With TASK, we obtain for N on Si's site with added H near the interface of SiO2 on Si0.75Ge0.25(001) strained to Si (within Si₀.₇₅Ge₀.₂₅, 3.8 Å from interface no. 1) (remark: one site in one model; shallow levels aren't counted; the passivant doesn't stay bonded at the defect) a q (E_VBM ≤ EF ≤ E_CBM, Si₀.₇₅Ge₀.₂₅) of 0.00 e.